We ran r2SCAN on Sb4Si3O12 (space group I-43d) and found that its density is 4.61 g/cm³, its energy above competing phases is 7 meV/atom and its cohesive energy is 5.23 eV/atom. We ran HSE06 on MgAl2O4 spinel (space group Fd-3m) and found that its computed band gap is 7.2 eV. When a neutral O vacancy in NbO(AsO4) (space group Pnma) (O-rich) is calculated with r2SCAN, the formation energy is 2.3 eV. When MgLi2O2 (space group P42/nmc) is calculated with r2SCAN, the formation energy is -2.3 eV/atom. We ran r2SCAN on Y2CoIn (space group P4/mmm) and found that its mean surface energy of the equilibrium shape is 1.26 J/m², its share of the equilibrium shape on its main form of face is 40 %, its flatness of the equilibrium shape is 1.08, its elongation of the equilibrium shape is 1, its sphericity of the equilibrium shape is 0.96 and its formation energy of a 5 nm particle is -0.170 eV per atom. We ran RPBE on a Fe3Si(0001) slab (space group P63/mmc) and found that its adsorption energy of C by RPBE is 2.36 eV, its adsorption energy of O by RPBE is -0.06 eV and its adsorption energy of C less that of O by RPBE is 2.42 eV. We ran r2SCAN+rVV10 on SnAl2BeAs4 (space group I-4) and found that its bulk modulus is 74 GPa. We ran r2SCAN+rVV10 on PrCdPSe (space group P3m1) (remark: 4f levels left out) and found that its computed band gap is 1.4 eV. We ran r2SCAN+rVV10 on MgAgCl3 (space group R-3) and found that its bulk modulus is 46 GPa. When AlGaMgTe4 (space group I-4) is calculated with r2SCAN, the density is 4.56 g/cm³ and the cohesive energy is 3.12 eV/atom. We ran r2SCANh on Ga8In9Cu18SbO36 (space group P-3m1) and found that its computed band gap is 1.7 eV. When Ac7RaSb5Te2Se (space group P4/mmm) is calculated with r2SCAN+rVV10, the net magnetic moment is 0.0 μB/atom. We ran r2SCAN on Pt4Co5Mn (space group C2) and found that its largest atomic moment is 3.80 μB, its magnetisation is 1.34 T, its size of the spin polarisation at Fermi level is 41 % and its lead of parallel spins over the best other order is 20 meV per magnetic atom. When TiCuTeO6 (space group C2) is calculated with r2SCAN, the net magnetic moment is 0.0 μB/atom. When Cu3Ir2 (space group R-3m) is calculated with r2SCAN, the density is 14.85 g/cm³, the energy above competing phases is 66 meV/atom, the cohesive energy is 5.12 eV/atom and the states at Fermi level is 0.60 per eV per atom. When WCu6SiSe8 (space group F-43m) is calculated with HSE06, the computed band gap is 1.7 eV. When NiF3 (space group R-3) is calculated with r2SCAN+U, the formation energy is -1.8 eV/atom. When the (221) surface of La3InB (space group Pm-3m) is calculated with r2SCAN, the surface energy is 0.8 J/m2. When Zn15Mg3Ge2F40 (space group P-1) is calculated with r2SCAN, the depth of the self-trapped hole's level is 3.24 eV and the hole self-trapping energy is 1.62 eV. We ran r2SCAN on Cd2ThSiP4 (space group I-42m) and found that its density is 5.90 g/cm³, its energy above competing phases is 129 meV/atom, its cohesive energy is 3.81 eV/atom and its states at Fermi level is 0.04 per eV per atom. We ran r2SCAN on B2 SrO and found that its bulk modulus is 102 GPa. Experimentally, SrO (halite, Fm-3m) has a bulk modulus of 91 GPa (298 K, isothermal). We ran r2SCAN on the (11-1) surface of Pb3Pt2Sn3O16 (space group P2) (remark: may be polar) and found that its surface energy is 1.3 J/m2. When interstitial H in In8Al4SbAs11 (space group Pm) is calculated with r2SCAN+rVV10, against HSE06's band edges, the defect's donor level, below the conduction-band bottom is 0.50 eV, the defect's acceptor level, above the valence-band top is 0.62 eV, the defect's deepest level, from the nearer band edge is 0.50 eV and the formation energy of interstitial H⁺ at the valence-band top is 1.23 eV. When Mn8Ge (space group Cmcm) is calculated with r2SCAN, the bulk modulus is 78 GPa.